Computed values

Q: What does DFT-r2SCAN give for Ca2IrGa7 (space group P-4m2)?
A: The average interband contribution to Im(ε) in the 800–2500 nm range is 28.

Q: What does DFT-r2SCAN give for sodium hexafluoroantimonate (NaSbF$_{6}$) (space group Fm$\bar{3}$m, No. 225)?
A: The energy separation between the two highest valence bands is 0.00 eV.

Task: estimate the r2SCAN+SOC result for Pt$_{3}$TlO$_{4}$ (space group Fm$\bar{3}$m, No. 225).
Answer: valence-band spin splitting 0.00 meV, coefficient α of the SOC-induced valence-band spin splitting 0.00 eV Å, conduction band spin-splitting energy 0.00 meV and SOC-induced spin-splitting parameter α (conduction band) 0.00 eV Å

Task: estimate the r2SCAN+U result for VTi$_{2}$O$_{6}$ (space group P4$_{2}$/mnm, No. 136).
Answer: m$_{h}$ (∥ ab) 9.8 m₀ and c-axis hole mass m$_{h}$,c 9.9 m₀

Task: estimate the DFT-r2SCAN result for RbBe4(BO3)3 (space group Pnma).
Answer: b-axis hole effective mass 5.8 m₀, c-axis hole mass m$_{h}$,c 6.7 m₀ and hole mass along the a-axis 14 m₀

Task: estimate the r2SCAN shifted to the HSE06 gap result for Au$_{3}$RbCs$_{2}$ (space group P4/mmm, No. 123).
Answer: calculated E$_{onset}$ − E$_{g}$ 0.93 eV, energy at which direct absorption first reaches 10 per micrometre 2.22 eV, optical absorption coefficient for vertical transitions at a wavelength of 589 nm 5.6 per μm and theoretical maximum power conversion efficiency of a 0.5 μm thick solar cell from direct absorption 9.9 %

Task: estimate the DFT-r2SCAN result for Ga$_{2}$CuBa$_{2}$ (space group C2/m, No. 12).
Answer: Ba 5d projected DOS at the Fermi level (states/eV per Ba atom) 0.58, Cu 3d projected DOS at the Fermi level (states/eV per Cu atom) 0.12, Ga 4s projected DOS at the Fermi level (states/eV per Ga atom) 0.040 and Ga 4p projected DOS at the Fermi level (states/eV per Ga atom) 0.68

Task: estimate the DFT-r2SCAN result for FeSrGe (space group P4/nmm, No. 129).
Answer: EFG tensor eigenvalue V$_{zz}$ for Ge 2.09 ×10²¹ V/m², Ge-site field-gradient asymmetry parameter 0.03, magnitude of the Ge quadrupole coupling constant 9.88 MHz and highest ν$_{NQR}$(Ge) 1.65 MHz